Calculated properties

Pb$_4$CdTe$_5$ (lead cadmium telluride) (I4/mmm) (-2% equibiaxial strain in (001)) was studied in PET-OMAD-S (machine-learned potential), where its cell volume per atom equals 31.0 A^3/atom.
Within r²SCAN+D3(BJ), carbon bisulfide (CS$_2$) (Pna2$_1$) (pressure: 1.5 GPa) is found to have an enthalpy relative to the Pnma phase of 5.73 meV atom⁻¹.